Task: estimate the r²SCAN result for ZrO<sub>2</sub>:Ga (Pca2₁, 6.25% cation-site substitution, 1.56% of O sites vacant for charge balance) (film orientation (111), +1% biaxial strain, single quasi-random Zr<sub>30</sub>Ga<sub>2</sub>O<sub>63</sub> supercell, lowest unconstrained path located for switching 32 formula units) (remark: not checked against measurements).
Answer: switching barrier 22.9 meV per formula unit

Q: What does r²SCAN+rVV10 on rev-vdW-DF2 geometries give for an ordered monolayer of C6H6O (R-OH → RO* + H*, R = phenyl, H* on a surface anion) on bare (10-10) surface of AlN (molecular coverage 4.32 nm⁻², 2 per periodic cell) (remark: not checked against measurements)?
A: The reaction energy per molecule (from the uncoated surface and the gas, negative if favourable) is -3.76 eV.

Q: What does GGA-PBEsol give for the band of the antisymmetric deformation of CH3 bonded to Al (6 modes per cell) at the reacting site after the step O-SiMe3* + [AlMe2(OiPr)]2 → O-Al2Me3(OiPr)2* + SiMe4 (earlier: SiMe3(NMe2) binds at O-H and loses NMe2 as HNMe2) on α-cristobalite SiO<sub>2</sub>(101) surface with 4.9 single silanol groups per nm² (1.6 nm² supercell) (remark: not checked against measurements; the product may have lower forms; rough, from few k-points)?
A: The infrared intensity (per cell, summed over both in-plane directions) is 13 km/mol.

Q: What does PBEsol on HSE06 geometries give for the Al<sub>Si</sub>–Mg<sub>Si</sub> pair in beta-Si<sub>3</sub>N<sub>4</sub> (P6<sub>3</sub>/m) (charge 0, spin 1/2, about C1 symmetry, nucleus: Mg with 4 N at 1.91 to 2.05 Å, part of the defect, 2.05 Å from the atom with the most spin)?
A: The quadrupole coupling eQVzz/h of ²⁵Mg is -15.2 MHz and the net spin on the atom (in its Voronoi cell) is -0.002 electrons.

Task: estimate the PBEsol ΔSCF on r²SCAN geometries result for the C<sub>Al</sub>–Ca<sub>Al</sub> pair in corundum (Al<sub>2</sub>O<sub>3</sub>) (charge 0, atom: Ca with 6 O at 2.06 to 2.32 Å and 1 C at 2.99 Å, part of the defect) (remark: such values missed their lab check, which had only other elements).
Answer: core-level Ca 2p binding-energy shift (relative to Ca on Al's site at charge -1) 0.88 eV

Q: What does DD-r²SCAN give for Bi on La's site in hexagonal La2O3 (P-3m1) (net spin 1 μB at charge +1 and 0 μB at charge 0) (remark: one charge is never the lowest (negative U); the host also self-traps holes; from an extrapolated curve; such barriers missed their lab check, and real ones can be far lower)?
A: The classical capture barrier from the configuration-coordinate curves (hole capture at charge 0) is 0.08 eV.

Task: estimate the r²SCAN result for CdTe (F-43m) at a substitutional Br doping level of 9.0×10²⁰ cm⁻³ (Te-site dopant fraction x = 6.25%) (periodic impurities in the neutral charge state, lattice vectors from r2SCAN+rVV10 before doping) (remark: not checked against measurements).
Answer: change from spin-orbit coupling in the Fermi level's depth in the band (undoped host with as many electrons in rigid bands) -0.003 eV

Q: What does binary-encounter-Bethe (BEB) theory on G0W0 levels//ωB97X-D3(BJ) give for gaseous Se(SiH3)2 (name: bis(silyl)selenium) (remark: not checked against measurements)?
A: The total electron-impact ionization cross section at 10 eV is 0.168 Å², the total electron-impact ionization cross section at 12 eV is 0.837 Å², the total electron-impact ionization cross section at 15 eV is 2.98 Å², the total electron-impact ionization cross section at 20 eV is 6.62 Å², the total electron-impact ionization cross section at 30 eV is 11.2 Å² and the total electron-impact ionization cross section at 50 eV is 13.7 Å².

Q: What does harmonic transition-state theory on r²SCAN+rVV10//rev-vdW-DF2 give for HfH(NH<sub>2</sub>)Cl(ads) → Hf(NH<sub>2</sub>)Cl(ads) + H(ads) on HfN(100) with mixed Hf/N termination (remark: the same calculation in rev-vdW-DF2 missed its lab check on barriers)?
A: The log10 of the forward rate constant in s⁻¹ (200 °C) is 5.9, the log10 of the forward rate constant in s⁻¹ (300 °C) is 7.2, the log10 of the forward rate constant in s⁻¹ (400 °C) is 8.1 and the log10 of the backward rate constant in s⁻¹ (300 °C, per site at unit coverages) is 9.2.

Q: What does r²SCAN give for diffusion of the pair of substitutional S and a vacancy on Ti sites in bulk C54 TiSi2 (remark: not checked against measurements; the defect's lowest form includes an antisite, and might come apart; a path might leave an antisite behind)?
A: The migration barrier is 2.73 eV.

Task: estimate the r²SCAN+rVV10 result for a bilayer of α-In2Se3-type Al2Se3 (fourfold side down) with its upper layer shifted 7/12 of the cell's long diagonal from AbBcA AbBcA stacking (sites lettered from the bottom, anions in capitals, AbBcA BcCaB is at 1/3) (remark: not checked against measurements; rough, as the gap is nearly or fully closed).
Answer: energy relative to AbBcA BcCaB stacking 9.81 meV per unit cell, interlayer spacing between the facing atomic planes 3.440 Å and electrostatic potential step (vacuum above minus below) -3818.6 mV

Task: estimate the HSE result for O vacancy decorated with 2 H atoms near the amorphous HfO<sub>2</sub>/amorphous SiO<sub>2</sub> interface (1.2 Å from interface 1 on the amorphous HfO<sub>2</sub> side) (remark: one site in one model; this method missed its lab check).
Answer: transition level above valence band of amorphous HfO2 (+2/0) 3.39 eV

Task: estimate the RPBE result for an individual tantalum atom adsorbed on the (110) surface of copper under an equibiaxial compressive strain of 3% (remark: not checked against measurements; the adatom is metastable, as it's lower once it enters or rearranges the surface; the adatom is partly embedded, or the surface buckles under it).
Answer: hopping diffusion barrier in the easiest direction 0.409 eV, hopping diffusion barrier in the second easiest direction 2.492 eV and barrier for exchange with a surface atom 0.215 eV

Task: estimate the dielectric-dependent r²SCAN hybrid on r²SCAN geometries result for interstitial S at the perfect 60° dislocation in Si (Fd-3m) (Burgers vector 1/2⟨110⟩, line along ⟨110⟩, glide plane (111), core structure: glide set, with a 5/7 ring and its core atoms paired along the line, one defect per 15.4 Å of line) (remark: the same calculation in r2SCAN missed its lab check).
Answer: binding energy to the dislocation (positive if they attract, charge 0) 2.78 eV

Task: estimate the rev-vdW-DF2 result for CHOH adsorbed on Mo(321) precovered with 6.3 Br per nm² (1.11 nm² cell).
Answer: shortest bond from adsorbate C to surface Mo 2.22 Å, shortest bond from adsorbate O to surface Mo 2.26 Å, C-H bond length within the adsorbate 1.10 Å, C-O bond length within the adsorbate 1.47 Å and O-H bond length within the adsorbate 1.00 Å

Q: What does HSE give for Ge on Si's site near the interface of HfO2/SiO2 on Si(001) (0.7 Å into the amorphous SiO2 from interface 2, the first interface of SiO2 with HfO2, at a site bonded to 4 O) (remark: one site in one model; a metastable level; includes a wider rearrangement of the stack; not converged with the cell's size; this method missed its lab check; includes rebonding)?
A: The mass-weighted displacement ΔQ between the charge states (0/-1) is 9.3 amu^½ Å.